Computed values

formula; case; functional; remark; free-surface segregation energy from a substitutional site in bulk Mo (negative if bound) (solute at its most stable site on either fracture surface) [eV]
gallium at the Σ17 (530)[001] symmetric tilt boundary of bcc Mo; 1 solute atom per 0.87 nm²; DFT (r2SCAN); not checked against measurements; -1.80